Calculated properties

crystal  case  method  remark  result
dissociation of cyclic CH(SiH$_2$)CHCHCHCH* into (Cp)* + SiH$_2$* on Si-terminated CoSi$_2$(111)  -  rev-vdW-DF2  -  silicon-carbon distance in the activated complex (bond being broken) 2.35 Å; rigid-slab imaginary frequency at the first-order saddle point, given as a positive number 239 1/cm; q$_{ads}$(TS), net Bader charge -0.44 e; ZPE difference between transition state and initial state -0.04 eV
half-monolayer (2×1) phase of O in triply coordinated sites on Mo(110)  C atom (bonded to 3 H and N; one of 8 alike) of intact adsorbed Sn(NMe2)4, adsorbate coverage of 0.89 per nm²  r2SCAN ΔSCF on r2SCAN+rVV10 geometries  its lab check passed, but had no case like this; the hole is probably overscreened in this small cell; a charge-transfer final state, so the main line may lie higher  C 1s core-level binding energy (CLBE, Fermi-level reference, aligned to one measured peak) 285.81 eV